Calculated properties

formula	space group	functional	volume [Å³ per atom]
Ca2CoFe2N3	C2/c	r²SCAN	13.6
BiCoGeO5	Pm	r2SCAN+U+rVV10	11.7
triclinic Pt2TeSe4	P-1, triclinic	r2SCAN+rVV10	24.1
monoclinic ZrCdNa2O4	P2/c, monoclinic	HSE06	12.8
triclinic AgMoBaP3	P-1, triclinic	r²SCAN	20.6
triclinic MnRhO5Se	P1, triclinic	r2SCAN+U+rVV10	11.6
orthorhombic TiInO3	Cmc21, orthorhombic	r2SCAN+U	14.4
Ga2HfO5	C2/c	r²SCAN	10.7
triclinic Mg2FeV4O20P4H2	P-1, triclinic	r2SCAN+U	10.8
tetragonal Bi2Ta2O	P4/nmm, tetragonal	r2SCAN+rVV10	20.7
monoclinic NbTiCuO5	P21, monoclinic	r²SCAN	13.7
monoclinic RuScFeO5	P21/c, monoclinic	r2SCAN+U	11.1